{"formula": "the gas-phase ion-pair formation e⁻ + NHBr → NBr⁺ + H⁻ + e⁻", "xc": "r²SCAN-D4//ωB97X-D3(BJ)", "remark": "not checked against measurements", "Eth (thermochemical, 0 K) [eV]": 13.24}